{"compound": "OH-terminated β-Ga2O3(010) with 5.8 terminal and 5.8 bridging hydroxyls per nm²", "system": "Ga atom (in C4H10GaO; bonded to O and C, and to 2 O of the surface) of the adsorbed product of the step O-GaEt2* + N2O → O-GaEt(OEt)* + N2 (earlier: GaEt3 binds at O-H and loses Et as C2H6), surface coverage 0.73 nm⁻²", "method": "PBEsol ΔSCF on r2SCAN+rVV10 geometries", "remark": "its lab check passed, but had no case like this; the product may have lower forms", "Ga 2p3/2 chemical shift referenced to the substrate's own Ga 2p3/2 line [eV]": 0.46}